* IrSeBr [Pmmn, #59], under 2 GPa pressure: MACE-MPA-0+D3(BJ) (machine-learned potential) volume 22 Å³ per atom